crystal  space group  system  functional  remark  formation energy [eV]
TiMgLi₂O₄  I4̄m2  neutral Liᵢ, 40-atom host supercell, chemical potentials taken from the elemental phases  MACE-MPA-0 (machine-learned potential)  -  -0.06
RuSrP  P4/nmm  neutral V_Sr, 24-atom host supercell, chemical potentials taken from the elemental phases  optB88-vdW  -  2.37
Zn₇S₆Se  Imm2  neutral V_Zn (site 2 of 4), 28-atom host supercell, chemical potentials taken from the elemental phases  PET-MAD-S 1.6 (machine-learned potential)  -  4.75
Al₅Ni₂Co₅  C2  neutral Co_Al (next to 8 Al, 2 Co and 2 Ni), 36-atom host supercell, chemical potentials taken from the elemental phases  HSE06 hybrid DFT  doubtful: it includes the strain energy of another functional's geometry  -1.02